optB88-vdW predicts that InAlB₂N₄ [Pm] (biaxially strained by +1% in the (010) plane) has a theoretical direct band gap of 0.724 eV. DFT (PBE) predicts that Ta₃Sn [Pm3̄m] (remark: doubtful: the cell is unstable against strain in DFT) has a second-order elastic constant C11 of 153.8 GPa, a second-order elastic constant C12 of 193.3 GPa and a second-order elastic constant C44 of 85.21 GPa. HSE06@PBE gives W₂TeO₉ [Cmmm] a theoretical direct band gap of 3.240 eV. Measurements on GeS2 (amorphous) find a bulk modulus of 13.5 GPa. PBE+D3(BJ) predicts that GeS₂ [Pa3̄] has an incompressibility of 84 GPa.